Simulation summary

* CuNiSb₂ (P-3m1, trigonal), monocrystalline, zero surface specularity, mean over crystallographic orientations: RPBE + a Boltzmann size-effect model (remark: not checked against measurements; its bulk resistivity comes from a calculation that missed its lab check) thin-film resistivity at 295 K (5 nm thick) 23.8 μΩ cm, thin-film resistivity at 295 K (10 nm thick) 17.9 μΩ cm, thin-film resistivity at 295 K (20 nm thick) 14.7 μΩ cm, thin-film resistivity at 295 K (50 nm thick) 12.7 μΩ cm
* O-covered RuAl(110) at a coverage of 16.0 O atoms/nm², starting from the clean surface, reaction O(g) → O(surface), A = 1.00 nm² per surface cell: RPBE//r²SCAN+rVV10 (remark: r2SCAN+rVV10 missed its lab check; a rebuilt layer, which a real surface needn't reach; r2SCAN+rVV10's magnetism here may be an artefact) mean reaction energy (from zero up to this coverage) -6.17 eV